First-principles data

Crystal; Space group; System; Functional; net spin moment [μB per atom]
strontium zirconium ruthenium oxide Sr₂ZrRuO₆; #87; uniaxial strain ∥ [100]: +0.5%; LDA; 0.20
WTi2VO8; Pm; -; HSE06; 0.17
indium gallium titanium arsenide InGaTiAs₃; #156; -; WC; 0.16
CoF3; Pm-3m; -; PBEsol; 0.83